Calculated properties

[HSE06-D3(BJ)//r²SCAN+rVV10 with a CCSD(T) cluster correction] low-cristobalite SiO2(101) with 4.9 NH2 per square nanometre, etch step (*O)2SiF2 + HCl(g) → (*O)SiClF2 + *OH (HCl breaking the Si-O back bond; once the site has reacted with 1 HF), 1.63 nm² cell (remark: not checked against measurements; a proton is already shared or passed in the adsorbed state; the surface is metastable, as it has a lower form): adsorption energy before reaction (negative if bound) = -0.51 eV
[optB88-vdW//rev-vdW-DF2] the reaction H2O* → OH* + H* on Ru(10-15) precovered with 1.2 chd per nm², 1.69 nm² cell, chd: 1,3-cyclohexadiene (remark: the same calculation in rev-vdW-DF2 missed its lab check on clean surfaces' barriers; any barrier to entering the layer is left out): energy of the transition state relative to the gas-phase reactant = -0.04 eV
[rev-vdW-DF2//r²SCAN+rVV10] clean Ge(001)-2×1, reaction H2O(g) → OH* + H* (dissociative adsorption; OH goes to the Sn atom and H to the Ge atom) at neighbouring atoms of two dimers in one row (bare Ge and bare Sn), 2.56 nm² cell (remark: r2SCAN+rVV10 missed its lab check on barriers): activation barrier (from the adsorbed state) = 0.90 eV, transition-state energy (relative to the separated reactants) = 0.38 eV, reverse barrier = 0.79 eV
[r2SCAN] GeTe (#160), polar rhombohedral structure, in shear on (01-1-1) along [10-11], other stresses relaxed: shortest Ge-Te distance (among the unstrained crystal's neighbours, at the highest stress) = 2.8 Å, longest Ge-Te distance (among the unstrained crystal's neighbours, at the highest stress) = 3.35 Å
[DD-r²SCAN] Si, Pt(Si)-Te(Si) complex, net spin 1 μB at charge +1 and 0 μB at charge 0 (remark: the spin is unsure; such values missed their lab check): emission width at 0 K (electron capture at charge +1) = 0.10 eV, emission width at 0 K (hole capture at charge 0) = 0.11 eV
[ωB97M-V/SMD//B3LYP-D4 with no outer waters] [Ru(NH3)2(H2O)4]⁴⁺ in aqueous solution, octahedral, triplet: intrinsic atomic orbital charge on Ru = 1.77 e, mean intrinsic atomic orbital charge per ammonia ligand = 0.45 e, mean intrinsic atomic orbital charge per water ligand = 0.33 e, intrinsic atomic orbital charge on the most positive H = 0.482 e, spin population on Ru = 1.79
[PBEsol (partly with r²SCAN force constants) + T-matrix and Boltzmann transport] wurtzite GaN (P63mc), Si on N's site, neutral, 1 unpaired electron, 1e20 defects/cm³, averaged over directions (remark: the same calculation in r2SCAN missed its lab check; leaves out scattering by the defect's spin or reorientation; the change in the bonds probably reaches beyond the atoms calculated; from a small supercell, whose images affect the defect strongly): reduction of the lattice thermal conductivity at 300 K = 66 %, added thermal resistivity at 300 K = 8.7 m K/kW
[LAK on r²SCAN geometries] amorphous In-Zn oxide (In:Zn = 1:2), In atom (bonded to 4 O and 1 H; to 5 O without the defect; 1.84 Å from the defect) at an O vacancy holding two H (charge 0; as two H on metals; the missing O was bonded to 2 In and 1 Zn; nearest metals Zn at 1.8 Å, In at 1.9 Å, In at 2.4 Å, In at 3.1 Å and Zn at 3.6 Å) (remark: such values missed their lab check, which had only other elements; a learned potential made the glass): quadrupole coupling C_Q of ¹¹⁵In = -199 MHz
[PBEsol at r²SCAN's lattice] 4H-SiC, Sc(Si)-F(i) complex, 4H polytype, charge -2, Cs symmetry, local vibrational mode: the 3rd highest of 4, mostly of atoms other than the defect's F, in a phonon gap (remark: its lab check passed, but had no case like this): harmonic wavenumber = 653 cm-1
[DD-RSH-CAM] 3R-MoS2 (R3m), Ag on Mo's site (remark: less sure for a partly filled d or f shell; a lower state may be missing): transition level above valence band (-1/-2) = 1.01 eV, transition level below conduction band (-1/-2) = 0.31 eV
[LAK on r²SCAN geometries] amorphous oxide of In and Zn in the atomic ratio 2:1, In atom (bonded to 6 O; 3.29 Å from the defect) at an O vacancy (charge +2; the missing O was bonded to 3 In and 1 Zn; nearest metals Zn at 2.0 Å, In at 2.4 Å, In at 2.5 Å, In at 2.6 Å and In at 3.3 Å) (remark: such values missed their lab check, which had only other elements; a learned potential made the glass): quadrupole coupling C_Q of ¹¹⁵In = -94 MHz
[r2SCAN] additional F atom in a-Ru37Ta37N26, in one cell, at the highest saddle of the easiest endless path, with nearby atoms Ta 2.07, Ta 2.13, Ru 2.14, Ru 2.24 Å away, without zero-point energy (remark: not checked against measurements; for H in metallic glasses such barriers are mostly above the measured ones; a learned potential made the glass): activation energy of permeation (per atom, from F2 gas) = 0.26 eV, activation energy of diffusion = 2.99 eV